Compound & Case & Functional & Remark & Bond length C-H [Å] & Bond length C-In [Å] & Height above the adsorbate-free surface's top heavy atom [Å] \\
\hline
amorphous SiO2 with 4.1 Si-CH3 per nm² & C atom (in C2H6In; bonded to 3 H and In; one of 2 alike) of reacted InMe3 (split into C2H6In (on O) and CH3 (on Si)), coverage 0.69 per nm² & r²SCAN+rVV10 & one small patch, and a learned potential made the glass; other products may be lower & 1.09 & 2.14 & -1.2 \\